According to BEEF-vdW on rev-vdW-DF2 geometries, an ordered monolayer of the phosphonic acid C12H24F3O3P (R-PO(OH)2 → RPO3H* + ½ H2, R = 12,12,12-trifluorododecyl) on pristine Cu(111) (surface density 3.04 molecules per nm², 1 in each cell) (remark: not checked against measurements) has an energy change per molecule on reaction of the gas with the uncoated surface (negative if energy is released) of -1.63 eV and a work function Φ of the uncoated substrate of 5.00 eV. At the BEEF-vdW on rev-vdW-DF2 geometries level, an ordered monolayer of the carboxylic acid C7H6O2 (R-COOH → RCOO* + ½ H2, R = phenyl) on bare TiN(100) surface (surface density 3.2 molecules per nm², 2 in each cell) (remark: not checked against measurements) shows an energy change per molecule on reaction of the gas with the uncoated surface (negative if energy is released) of -2.29 eV and a work function Φ of the uncoated substrate of 3.14 eV. At the BEEF-vdW on rev-vdW-DF2 geometries level, an ordered monolayer of the carboxylic acid C12H24O3 (R-COOH → RCOO* + ½ H2, R = 11-hydroxyundecyl) on bare W(110) (3.54 molecules per nm², 1 per cell) (remark: not checked against measurements; a carboxylate has bent over, and binds through its carbon too) shows an energy change per molecule on reaction of the gas with the uncoated surface (negative if energy is released) of -2.38 eV. According to rev-vdW-DF2, an ordered monolayer of the phosphonic acid C2H7O3P (R-PO(OH)2 → RPO3H* + H*, R = ethyl, H* on a surface anion) on anatase-type TiO₂ with a clean exposed (101) plane (surface density 3.45 molecules per nm², 2 in each cell) (remark: not checked against measurements) has an energy change per molecule on reaction of the gas with the uncoated surface (negative if energy is released) of -2.29 eV and a ΔE_rxn per unit area (vs uncoated surface + gas, negative if exothermic) of -7.9 eV/nm². At the rev-vdW-DF2 level, an ordered monolayer of the aminosilane C12H29NSi (O-H* + R-SiMe2(NMe2) → O-SiMe2R* + HNMe2, R = octyl) on hydroxylated α-Al₂O₃(0001) (15.3 bridging OH/nm²) (surface density 3.41 molecules per nm², 2 in each cell) (remark: not checked against measurements) shows an energy change per molecule on reaction of the gas with the uncoated surface (negative if energy is released) of 0.08 eV and a ΔE_rxn per unit area (vs uncoated surface + gas, negative if exothermic) of 0.3 eV/nm². At the BEEF-vdW on rev-vdW-DF2 geometries level, an ordered monolayer of the carboxylic acid C19H38O2 (R-COOH → RCOO* + H*, R = octadecyl, H* on a surface anion) on clean monoclinic HfO₂(001) (surface density 2.53 molecules per nm², 2 in each cell) (remark: not checked against measurements; includes a rearrangement of the surface) shows an energy change per molecule on reaction of the gas with the uncoated surface (negative if energy is released) of -3.16 eV. According to rev-vdW-DF2, an ordered monolayer of the alkyne C10H18 (R-C≡CH → RCC* + ½ H2, R = octyl) on pristine Co(0001) (surface density 5.44 molecules per nm², 2 in each cell) (remark: not checked against measurements) has an energy change per molecule on reaction of the gas with the uncoated surface (negative if energy is released) of -2.55 eV, a ΔE_rxn per unit area (vs uncoated surface + gas, negative if exothermic) of -13.9 eV/nm² and a work function Φ of the uncoated substrate of 5.23 eV. At the r2SCAN+rVV10 on rev-vdW-DF2 geometries level, an ordered monolayer of the thiol C6HF5S (R-SH → RS* + ½ H2, R = pentafluorophenyl) on pristine Au(111) (surface density 2.75 molecules per nm², 1 in each cell) (remark: not checked against measurements; without the metal adatoms that real thiolates bind; without the herringbone reconstruction) shows an energy change per molecule on reaction of the gas with the uncoated surface (negative if energy is released) of -0.96 eV. At the optB88-vdW on rev-vdW-DF2 geometries level, an ordered monolayer of the thiol C2H6S (R-SH → RS* + ½ H2, R = ethyl) on bare Ag(111) (5.56 molecules per nm², 2 per cell) (remark: not checked against measurements; without the metal adatoms that real thiolates bind) shows an energy change per molecule on reaction of the gas with the uncoated surface (negative if energy is released) of -0.80 eV. According to rev-vdW-DF2, an ordered monolayer of the alcohol C10H5F17O (R-OH → RO* + H*, R = 1H,1H,2H,2H-perfluorodecyl, H* on a surface anion) on bare Cu₂O(111) surface (surface density 1.61 molecules per nm², 1 in each cell) (remark: not checked against measurements; a non-stoichiometric surface may be more stable; protons moved, so the layer isn't quite the equation's product; includes a rearrangement of the surface; the reference surface relaxed to a lower form) has an energy change per molecule on reaction of the gas with the uncoated surface (negative if energy is released) of -1.74 eV and a ΔE_rxn per unit area (vs uncoated surface + gas, negative if exothermic) of -2.8 eV/nm². According to rev-vdW-DF2, an ordered monolayer of the carboxylic acid C9H18O2 (R-COOH → RCOO* + ½ H2, R = octyl) on bare Ru(0001) (4.54 molecules per nm², 2 per cell) (remark: not checked against measurements) has an energy change per molecule on reaction of the gas with the uncoated surface (negative if energy is released) of -1.97 eV, a ΔE_rxn per unit area (vs uncoated surface + gas, negative if exothermic) of -9.0 eV/nm² and a work function Φ of the uncoated substrate of 5.34 eV. According to BEEF-vdW on rev-vdW-DF2 geometries, an ordered monolayer of the amine C4H11N (R-NH2 → RNH2*, R = butyl) on pristine Mo(110) (surface density 4.77 molecules per nm², 1 in each cell) (remark: not checked against measurements) has an energy change per molecule on reaction of the gas with the uncoated surface (negative if energy is released) of -0.92 eV and a work function Φ of the uncoated substrate of 4.79 eV. According to rev-vdW-DF2, an ordered monolayer of the phosphonic acid C18H39O3P (R-PO(OH)2 → RPO3H* + H*, R = octadecyl, H* on a surface anion) on bare wurtzite ZnO(10-10) (surface density 3.98 molecules per nm², 2 in each cell) (remark: not checked against measurements; a proton has passed between the heads, so the equation gives their average form) has an energy change per molecule on reaction of the gas with the uncoated surface (negative if energy is released) of -4.31 eV and a ΔE_rxn per unit area (vs uncoated surface + gas, negative if exothermic) of -17.1 eV/nm². According to rev-vdW-DF2, an ordered monolayer of the carboxylic acid C13H26O2 (R-COOH → RCOO* + H*, R = dodecyl, H* on a surface anion) on clean monoclinic WO₃(001) (surface density 1.84 molecules per nm², 1 in each cell) (remark: not checked against measurements; protons moved, so the layer isn't quite the equation's product) has an energy change per molecule on reaction of the gas with the uncoated surface (negative if energy is released) of -2.10 eV and a ΔE_rxn per unit area (vs uncoated surface + gas, negative if exothermic) of -3.9 eV/nm².